Simulation summary

We ran r2SCAN ΔSCF on r2SCAN+rVV10 geometries on a surface Ta atom (bonded to 10 Ta, and to O of the adsorbate; level with the adsorbate-free surface's top heavy atom; one of 2 alike) beside reacted iPrOH (split into C3H7O (on Ta) and H (on Ta)) on clean Ta(110) (coverage 0.81 per nm²) (remark: other products may be lower) and found that its Ta 4f7/2 core-level binding energy (CLBE, Fermi-level reference, aligned to one measured peak) is 22.05 eV, its Ta 4f7/2 chemical shift referenced to the substrate's own Ta 4f7/2 line is 0.48 eV, its ΔBE_initial(Ta 4f7/2) vs. substrate peak is 0.59 eV and its Ta 4f7/2 core-level shift from the substrate line (final-state part only) is -0.11 eV. When a surface Ta atom (bonded to 5 N, and to O and C of the adsorbate; 0.6 Å below the adsorbate-free surface's top heavy atom; one of 2 alike) beside intact adsorbed W(CO)6 on adsorbate-free cubic-phase TaN(100) with structural distortion (coverage 0.65 per nm²) is calculated with RPBE ΔSCF on r2SCAN+rVV10 geometries (remark: its lab check passed, but had no case like this; the thin slab distorts; the surface is metastable, as it has a lower form; a lower magnetic state wasn't used; the slab is probably too thin, so it may be 0.4 eV off; its calibration, in a metal, may not carry over), the Ta 4f7/2 core-level binding energy (CLBE, Fermi-level reference, aligned to one measured peak) is 23.97 eV.